| compound | symmetry | case | functional | remark | result |
|---|---|---|---|---|---|
| a-InGaZnO (In:Ga:Zn = 4:1:1) | - | In atom (bonded to 5 O; to 6 O without the defect; 3.97 Å from the defect) (the higher in coupling of 2 such) at an O vacancy (charge +2; the missing O was bonded to 2 In and 2 Ga; nearest metals Ga at 2.2 Å, In at 2.3 Å, In at 2.5 Å, Ga at 2.8 Å and Zn at 3.3 Å) | HSE06 on r²SCAN geometries | such values missed their lab check, which had only other elements; a learned potential made the glass; includes a lasting rearrangement of the glass | quadrupole coupling C_Q of ¹¹⁵In 219 MHz |
| c-elemental silicon | - | oxygen at an interstitial site (Oᵢ), in its lowest form at each charge | DFT-HSE06 | - | relaxation volume (charge 0) 12.6 Å³; slope of the formation energy with tensile biaxial strain in the (001) plane (charge 0) -97 meV/%; slope of the formation energy with tensile strain under uniaxial stress along [110] (charge 0, minimum over orientations) -99 meV/%; slope of the formation energy with tensile strain under uniaxial stress along [110] (charge 0, maximum over orientations) 9 meV/% |
| OH-terminated amorphous SiO₂ (4.1 OH nm⁻²) | - | reaction O-H* + HfCp(OMe)3 → O-Hf(OMe)3* + CpH (HfCp(OMe)3 = (cyclopentadienyl)trimethoxohafnium), 1.45 nm² cell, gas at 10 Pa | transition-state theory on optB88-vdW//r²SCAN+rVV10 | r2SCAN+rVV10 missed its lab check on sticking probabilities; one patch of a glass that a learned potential made; the adsorbed and transition states count from slightly different forms of the surface; the reference surface relaxed to a lower form; the slab has a lower form; with estimated vibrations | log10 of the net rate per site in s⁻¹, ignoring competing reactions (150 °C) -1.8; log10 of the net rate per site in s⁻¹, ignoring competing reactions (250 °C) -1.9; log10 of the net rate per site in s⁻¹, ignoring competing reactions (350 °C) -2.5; log10 of the net rate per site in s⁻¹, ignoring competing reactions (450 °C) -2.9 |
| pristine W(110) | - | butanethiol adsorbed, 1.13 nm² cell | r²SCAN+rVV10 | - | shortest distance from the molecule's S to the surface's W 2.42 Å; net Bader charge of the adsorbed molecule -0.22 e |
| the gas-phase dissociation MoF4(NH2) → MoF4 + NH2 | - | - | ωB97M-V//ωB97X-D3(BJ) | not checked against measurements | bond dissociation energy at 0 K 2.93 eV |
| α-aluminum(III) oxide | R3̄c | vacancy on the aluminum sublattice next to nitrogen at the oxygen position (VAl–NO), charge -1, spin 1/2, about C1 symmetry, nucleus: O with 4 Al at 1.87 to 1.97 Å, 2.78 Å from the atom with the most spin | DFT-HSE06 | - | isotropic ¹⁷O hyperfine coupling a -7.80 MHz; axial ¹⁷O hyperfine coupling b (A∥ = a + 2b) -3.09 MHz; quadrupole coupling eQVzz/h of ¹⁷O 2.40 MHz; field-gradient asymmetry η 0.58; net spin on the atom (in its Voronoi cell) 0.017 electrons; net s spin on the atom (in its PAW sphere) 0.001 electrons |
| post-reactive complex for Nb(CH₃O)₅ + AlH₃ → NbH(CH₃O)₄ + AlH₂(CH₃O) (ligand exchange, gas phase) | - | singlet | ωB97X-D3(BJ) | - | Al-O distance (bond that the reaction forms) 1.83 Å; Al-O Mayer bond order (bond that the reaction forms) 0.67 |
| HfO₂:Y,Nb (6.25 and 6.25 cat%, respectively) in the monoclinic P21/c phase | - | clamped to the polar phase's (001) plane at 0% biaxial strain, in its own lowest orientation, one quasi-random Hf28Y2Nb2O64 cell | r²SCAN+rVV10 | not checked against measurements | mean static permittivity (at fixed strain) 18.3; static permittivity normal to the film (at fixed strain, with its long axis along the film's normal and its twofold axis in the film's plane) 15.2; mean optical permittivity 4.69; lowest principal static permittivity (at fixed strain) 14.8; middle principal static permittivity (at fixed strain) 19.7; highest principal static permittivity (at fixed strain) 20.4 |
| transition state of the gas-phase silylation Ru(EtCp)2 + SiH4 → Ru(EtCp)(SiH3) + EtCpH | - | singlet path, step 1 of 2; EtCpH: 1-ethylcyclopentadiene | ωB97X-D3(BJ) | - | H-C distance (bond that the reaction forms) 2.81 Å; H-C Mayer bond order (bond that the reaction forms) 0.00 |
| monoclinic indium gallium zinc oxide | P2/m | oxygen–gallium divacancy (VO–VGa), with its cations ordered, on the O site with 2 Ga + 2 Zn neighbours at a mean 1.99 Å, net spin 2 μB at charge +1 and 1 μB at charge 0 | HISS | one charge is never the lowest (negative U); such values missed their lab check | emission width at 0 K (electron capture at charge +1) 0.51 eV |
| the reaction HF* + O* → OH* + F* on Mo(111) | - | - | r²SCAN+rVV10//rev-vdW-DF2 | the same calculation in rev-vdW-DF2 missed its lab check | activation barrier from the separately adsorbed reactants 0.22 eV |
| ligand-exchange pathway from TaF₅ + Zn(C₂H₅)₂ to Ta(C₂H₅)F₄ + Zn(C₂H₅)F in the gas phase | - | - | collision-limit rate theory on ωB97M-V//ωB97X-D3(BJ) | not checked against measurements; no saddle was found, and the real rate may be far lower | log10 of an upper bound on the rate constant in cm³ molecule⁻¹ s⁻¹ (100 °C, high-pressure limit) -15.2; log10 of an upper bound on the rate constant in cm³ molecule⁻¹ s⁻¹ (200 °C, high-pressure limit) -13.9; log10 of an upper bound on the rate constant in cm³ molecule⁻¹ s⁻¹ (300 °C, high-pressure limit) -13.0; log10 of an upper bound on the rate constant in cm³ molecule⁻¹ s⁻¹ (400 °C, high-pressure limit) -12.3 |